Calculated properties

1. rhombohedral Pt2Te3 (R-3c): r2SCAN+rVV10 wavelength (dip in reflectance) 610 nm, reflectance (dip in reflectance) 49 %
2. tetragonal Hf2SiAs3 (P-4m2): r2SCAN meta-GGA wavelength (dip in reflectance) 740 nm, reflectance (dip in reflectance) 43 %
3. Ti4ZnC3 (P63/mmc): r2SCAN meta-GGA wavelength (dip in reflectance) 670 nm, reflectance (dip in reflectance) 40 %
4. monoclinic Cu2AgZn2 (C2/m): r2SCAN meta-GGA wavelength (dip in reflectance) 480 nm, reflectance (dip in reflectance) 48 %
5. cubic ScMg2Pt (F-43m): r2SCAN meta-GGA wavelength (dip in reflectance) 630 nm, reflectance (dip in reflectance) 37 %
6. LaTiGe3 (P63/mmc): r2SCAN meta-GGA wavelength (dip in reflectance) 660 nm, reflectance (dip in reflectance) 48 %
7. ScPt2In7 (I4/mmm): r2SCAN meta-GGA wavelength (dip in reflectance) 650 nm, reflectance (dip in reflectance) 59 %
8. tetragonal GeP: r2SCAN meta-GGA wavelength (dip in reflectance) 520 nm, reflectance (dip in reflectance) 46 %
9. hexagonal CaPd2Ag3 (P6/mmm): r2SCAN meta-GGA wavelength (dip in reflectance) 440 nm, reflectance (dip in reflectance) 40 %
10. monoclinic CeCoGa (C2/m): r2SCAN meta-GGA wavelength (dip in reflectance) 410 nm, reflectance (dip in reflectance) 46 %
11. orthorhombic Sc3HfSi8 (Pmm2): r2SCAN meta-GGA wavelength (dip in reflectance) 450 nm, reflectance (dip in reflectance) 48 %
12. tetragonal La2NiIn10 (I4/mmm): r2SCAN meta-GGA wavelength (dip in reflectance) 530 nm, reflectance (dip in reflectance) 59 %